We ran derived from harmonic phonons (r2SCAN+U, with PBEsol+U's Born charges) on hureaulite (Mn$_5$(HPO$_4$)$_2$(PO$_4$)$_2$·4H$_2$O) and found that its harmonic heat capacity per volume at 298 K by r2SCAN+U is 2.45 MJ/(m³·K).